Computed values

When wurtzite AlN with silicon substituted on 6.25% of cation sites and a compensating cation-vacancy concentration of 2.08% of cation sites ((0001) film, in-plane biaxial strain -2%, a single quasi-random Al44Si3N48 configuration, best (lowest) unconstrained path found for reversing P in 48 f.u.) is calculated with r2SCAN+rVV10, the volume per cation at the transition state is 20.36 Å³, the axial ratio c/a at the transition state is 1.686 and the computed band gap (at the transition state) is 3.5 eV.

When a neutral Te atom on Si's site in Br-covered Si(001)-2×1 (2.36 nm² cell) is calculated with r2SCAN+rVV10 (remark: this method missed its lab check; includes a rearrangement of the surface), the E_seg, 9th → 3rd layer, under a dimer row (negative if favorable) is -0.16 eV.

When interstitial F in amorphous In-Ga-Zn-O with an In:Ga:Zn atomic ratio of 1:1:2 (site where it relaxes to a fluoride ion in the -1 charge state, F coordinated to Zn (2.01 Å) and In (2.15 Å), Fermi level at the CBM, relative to ½F2) is calculated with DD-PBE0 (remark: a learned potential made the glass; not checked against measurements; one site in one model; includes a lasting rearrangement of the glass), the formation energy in charge state -1 is -4.02 eV.

We ran hybrid DFT (HSE06) on a substitutional W impurity at the Hf site in ferroelectric orthorhombic HfO2 (M_tot = 1 μ_B at q = -3, M_tot = 0 μ_B at q = -4) (remark: such values missed their lab check) and found that its lattice relaxation energy in charge state -3, starting from the relaxed structure of charge state -4 is 1.19 eV, its Huang–Rhys factor in charge state -3, starting from the geometry of charge state -4 is 56, its ħΩ (charge -3, -3/-4 configuration coordinate) is 17 meV, its lattice relaxation energy in charge state -4, starting from the relaxed structure of charge state -3 is 0.98 eV, its Huang–Rhys factor in charge state -4, starting from the geometry of charge state -3 is 48 and its ħΩ (charge -4, -3/-4 configuration coordinate) is 16 meV.

When atomic nitrogen adsorbed on the Ir(111) surface at a cyclopentadienyl precoverage of 1.9 nm⁻² (A = 1.61 nm²) is calculated with rev-vdW-DF2 (remark: the layer has a lower arrangement that the search missed), the net QTAIM charge on the adsorbate is -0.78 e, the change in work function due to adsorption is 0.02 eV and the ω_max of the adsorbate (harmonic) is 536 cm-1.

When a Cl atom (in Cl3Ti; bonded to Ti, and to W of the surface) of the adsorbed product of the step TiCl4 → TiCl3* + Cl* on W(110) with half a monolayer of O adsorbed at three-fold hollows in a (2×1) pattern (surface coverage 0.88 nm⁻²) is calculated with PBEsol ΔSCF on r2SCAN+rVV10 geometries (remark: its lab check passed, but had no case like this; the product may have lower forms), the EB(Cl 2p3/2) (EF = 0, calibrated to one experimental line) is 198.98 eV.

We ran hybrid DFT (HSE06) on Cu on Zn's site next to Na on Zn's site in wurtzite ZnO (P63mc) (charge 0, spin 1, about Cs symmetry, nucleus: O with 1 Cu at 1.84 Å, 2 Zn at 1.97 Å and 1 Na at 2.25 Å, 1.84 Å from the atom with the most spin) and found that its smallest-magnitude principal value of the ¹⁷O hyperfine tensor is -4.37 MHz, its ¹⁷O principal hyperfine coupling constant (middle by magnitude) is 4.51 MHz, its largest-magnitude principal value of the ¹⁷O hyperfine tensor is -62.7 MHz and its core contribution to the ¹⁷O Fermi contact term is 21.4 MHz.

We ran RPBE//r2SCAN+rVV10 on the etch step (*Ge)(*GeH)2GeH + HF(g) + H2O(g) → (*GeH)2GeHF + *GeH + H2O(g) (HF breaking the Ge-Ge back bond, with H2O as the proton's relay) on hydrogen-terminated germanium (110) with one Ge-H bond per top-layer atom (in-plane cell area of 1.36 nm²) (remark: r2SCAN+rVV10 missed its lab check on barriers) and found that its activation energy from the adsorbed state is 1.85 eV, its ETS (relative to separated reactants) is 1.59 eV, its reverse barrier height measured from the adsorbed product state is 0.83 eV and its effective barrier (largest energy rise from an earlier to a later state along the pathway, including desorption) is 1.85 eV.

When Ge_Nb substitutional defect in amorphous Ni60Nb40 (arithmetic mean over sites) is calculated with DFT (r2SCAN) (remark: not checked against measurements; a learned potential made the glass; only 2 sites gave a value), the formation energy of the substitutional atom, bulk Ge and Nb references is -0.16 eV.

When an O atom (bonded to 1 In, 1 Ga and 2 Zn; 3.97 Å from the defect) at an O vacancy with one H 3.6 Å away (charge -1; as H on metal; the missing O was bonded to 3 In and 1 Ga; the metals nearest to the vacant site are Zn at 1.5 Å, Ga at 1.6 Å, In at 2.5 Å, Zn at 2.8 Å and Zn at 3.5 Å) in amorphous indium gallium zinc oxide with an atomic ratio of In:Ga:Zn = 3:1:2 is calculated with DFT (r2SCAN) (remark: not checked against measurements; a learned potential made the glass; it may ionize in a larger cell; metals trap two of the electrons, and in HSE06 such forms are almost never as stable as charge +1; without the cell's charged background, about 0.2 eV higher per unit of positive charge; with the core hole its sign may differ), the initial-state oxygen 1s core-electron binding energy minus its mean value in the film without defects is -0.30 eV and the O 1s BE shift (initial state only, same atom, defective minus pristine) is -0.10 eV.

We ran harmonic transition-state theory on optB88-vdW//rev-vdW-DF2 on the reaction Ru(CH2CHCHCH2)(CO)3* → Ru(CH2CHCHCH2)(CO)2* + CO* on Ru(0001) precovered with 10.1 H per nm² (1.59 nm² cell) (remark: the same calculation in rev-vdW-DF2 missed its lab check on clean surfaces' barriers; the search may have missed a lower arrangement of the layer; may be too fast, as any rise to the separated fragments isn't counted) and found that its log10 of the reactive sticking coefficient at 300 °C, neglecting site blocking by the layer is 0.0.

When the reaction Mo((CH3)3CN)2(N(CH3)2)2* → Mo((CH3)3CN)2(CH3NCH2)(N(CH3)2)* + H* on Mo(110) precovered with 9.1 CO per nm² (A = 1.75 nm²) is calculated with optB88-vdW//rev-vdW-DF2 (remark: the same calculation in rev-vdW-DF2 missed its lab check on clean surfaces' barriers), the forward activation barrier from the adsorbed reactant is 0.40 eV.

We ran r2SCAN+rVV10 on the etch step (*N)2Si(OH)2 + H2O(g) → (*N)Si(OH)3 + *NH (H2O breaking the Si-N back bond; once the site has reacted with 1 H2O) on β-Si3N4(10-10) with 4.5 NH2 and 4.5 NH per nm² (1.32 nm² cell) (remark: charges from the smooth valence density) and found that its q_Bader(reacting N) at the TS is -2.15 e, its q_Bader(reacting Si) at the TS is 3.12 e, its q_Bader(reacting O) at the TS is -1.36 e and its q_Bader(reacting H) at the TS is 0.53 e.

When the etch step *ReF4 + *F → ReF5(g) (the Re is an adatom, and takes F from the terrace) on Re(0001) with 8.6×10¹⁴ cm⁻² F adsorbed on the terrace (cell area 1.05 nm²) is calculated with r2SCAN+rVV10 (remark: not checked against measurements; the reference surface relaxed to a lower form; the surface rearranged as it relaxed), the E_act is 0.62 eV and the Ea,rev (from the adsorbed products) is 0.54 eV.

We ran rev-vdW-DF2//r2SCAN+rVV10 on the reaction AlCH3(g) + NH2* → NH(AlH(CH3))* (insertion in a surface bond) at a surface Al atom on H-passivated AlN(0001), except at the reaction site (0.75 ML H coverage, H on an adjacent Al, 1.00 nm² surface cell) (remark: not checked against measurements; a lower path may exist; the path was followed in a higher electronic state; the surface rearranged as it relaxed) and found that its TS energy vs. separated reactants is -1.31 eV and its activation energy of the reverse reaction is 1.89 eV.

We ran HSE06-D3(BJ)//r2SCAN+rVV10 with a ωB97M-V cluster correction on the etch step (*Si)(*SiH)2Si(OH) + H2O(g) + NH3(g) → (*SiH)2Si(OH)2 + *SiH + NH3(g) (H2O breaking the Si-Si back bond, with NH3 as the proton's relay) on hydrogen-terminated silicon (110) with one Si-H bond per top-layer atom (in-plane cell area of 1.25 nm²) (remark: r2SCAN+rVV10 missed its lab check on barriers; a higher saddle may lie on the way; the saddle covers only a later part of the step; the saddle covers only part of the step) and found that its reverse barrier height measured from the adsorbed product state is 1.56 eV.